Formula & Space group & System & Theory & Remark & Result \\
\hline
TbScGe & I4/mmm, No. 139 & - & r²SCAN, from the optical spectrum & - & plasma frequency ωp of the free electrons 2.27 eV \\
HfFe6Ga6 & Immm, No. 71 & - & r2SCAN & - & shear modulus 78 GPa; Young modulus 197 GPa \\
Ca2PbSi3O9 & P-1, No. 2 & - & DD-RSH-CAM with spin-orbit coupling & - & theoretical VBM–CBM gap 7.08 eV \\
NbVGeC & P63mc & - & r2SCAN & - & shear modulus 98 GPa; Young modulus 252 GPa \\
TiPtZn2 & Fm-3m, No. 225 & - & r2SCAN & - & ΔHf -0.52 eV per atom \\
RhSbTe & P2_13, No. 198 & - & strained cells' levels (r²SCAN, without spin-orbit coupling) & - & deformation potential constant for holes 1.7 eV \\
La3AgO & Cmcm & - & r2SCAN & - & shear modulus 18 GPa; Young modulus 50 GPa \\
Ba2PtCu & R3m & - & Eliashberg theory (on r²SCAN's linear response, with PBEsol's spin-orbit correction) & - & electronic heat capacity coefficient calculated with r2SCAN, after any correction for spin-orbit interaction 11.93 mJ/(mol K²); Tc (anisotropic Eliashberg, r2SCAN, any SOC correction included) 0.0 K; λ 0.33; Tc (isotropic Migdal–Eliashberg) 0.0 K; λ × mean-squared phonon energy from r2SCAN (SOC correction included, if any) 33 meV²; α²F-weighted log-average phonon energy from r2SCAN, including any correction for SOC 7.9 meV \\
Lu2Mo4O15 & P2_1/c, No. 14 & - & HSE06 & - & cell volume per atom 15.8 Å³/atom \\
IrGeAs & P2_1/c, No. 14 & - & r²SCAN with spin-orbit coupling & - & signed inversion gap at the r2SCAN level (positive if normal, negative if inverted) 0.55 eV \\
CaAg10Al2 & Fmmm, No. 69 & - & phonons alone in PBEsol, at 300 K & - & electron mean free path at room temperature 15.6 nm \\
(100) ScRhGe surface & Pnma, No. 62 & - & r2SCAN & - & E_surf 1.82 J/m^2 \\
manganese orthotellurate & R-3, No. 148 & - & Boltzmann equation in r²SCAN & - & proportion of the phonon thermal conductivity due to interband tunnelling at room temperature in r2SCAN 14.75 %; r2SCAN average phonon linewidth-to-frequency ratio at room temperature 3.4 % \\
La8Ge5Te & I-4, No. 82 & wavelength: 633, thickness: 10 & PBEsol, for the best-conducting or the mean polarisation & above a zero of ε1 at 0.50 eV that is too damped to count & lowest plasmon excitation energy (polarization-averaged or polarized along the best-conducting direction) 13.03 eV \\
Mg2SCl2 & P-3m1, No. 164 & - & DD-r²SCANH & - & smallest vertical gap relative to the band gap Eg, both from DD-r2SCANH 0.23 eV \\
CaCd2Se3 & Imm2, No. 44 & - & r²SCAN+rVV10 & - & shear modulus 8 GPa; Young modulus 23 GPa \\
inverse trirutile Cr2WO6 & P4_2/mnm, No. 136 & - & r²SCAN+U with independent particles and r²SCAN+U's gap, where absorption reaches 1 per μm & by direct transitions alone, 0.62 eV above the indirect gap & absorption onset (α = 1 μm⁻¹) 2.40 eV \\
LiCu2Se2 & P-3m1, No. 164 & - & r2SCAN & - & bulk modulus B0 51 GPa \\
Au3Tl2Te2 & I2_13, No. 199 & - & r²SCAN+rVV10 & - & theoretical VBM–CBM gap 0.00 eV \\
(001) Ca2Pd2Bi surface & Immm, No. 71 & - & r2SCAN & - & workfunction 1.84 eV \\
Na2PdC2 & P-3m1, No. 164 & - & Boltzmann equation in r²SCAN+rVV10 & - & proportion of κL due to wave-like phonon tunnelling at room temperature (Boltzmann equation, r2SCAN) 5.06 %; κL anisotropy (max/min) at room temperature from the r²SCAN phonon BTE 5.62; lowest directional κL at room temperature (r2SCAN, phonon BTE) 2.17 W m-1 K-1; mean relative spectral width of the phonon modes at room temperature from Boltzmann transport theory at the r²SCAN level 4.45 %; direction-averaged lattice thermal conductivity κL at room temperature from dispersion-corrected r2SCAN 5.5 W m-1 K-1 \\
gadolinium molybdate & P-42_1m, No. 113 & - & r²SCAN, for one domain at 0 K & - & magnitude of the longitudinal piezoelectric coefficient d33 along c 0.0 pC/N \\
Ta2Co3Ge & P6_3/mmc, No. 194 & - & G0W0 from r²SCAN & - & hot-electron lifetime at 2 eV (G0W0) 4.0 fs; G0W0 electron inelastic mean free path at 2 eV 1.4 nm; G0W0 electron inelastic mean free path at 5 eV 0.6 nm; τh at 2 eV (G₀W₀) 3.3 fs; G0W0 hole inelastic mean free path at 2 eV 0.4 nm \\
RhPBr2 & P3m1, No. 156 & - & r²SCAN+rVV10 & - & maximum directional lattice thermal conductivity at room temperature from the Boltzmann transport equation with r2SCAN 16.83 W m-1 K-1 \\